First-principles data

Calculations on intermetallic Pd$_5$AuIn$_4$ (P4/mmm) with DFT-r2SCAN yield an energy of formation of -0.51 eV per atom.

Calculations on intermetallic Na$_4$CdTl$_3$ (P-4m2) with DFT-r2SCAN yield an energy of formation of -0.17 eV per atom.

With DFT-r2SCAN, we obtain for intermetallic La$_2$Rh$_4$ZnGa$_3$ (P-4m2) an energy of formation of -0.83 eV per atom.

With DFT-r2SCAN, we obtain for KTi5Se8 (C2/m) an energy of formation of -1.41 eV per atom.

Calculations on the cesium cerium terbium sulfide Cs$_3$Ce$_2$TbS$_6$ (C2/m) with r²SCAN+rVV10 yield an energy of formation of -2.14 eV per atom.

With DFT-r2SCAN, we obtain for the rubidium silver fluoride RbAg$_2$F$_5$ (C2/c) an energy of formation of -1.75 eV per atom.

With DFT-r2SCAN, we obtain for CaY4Ag5 (P4/mmm) an energy of formation of -0.31 eV per atom.

Calculations on Ni2Cu (P-3m1) with DFT-r2SCAN yield an energy of formation of 0.04 eV per atom.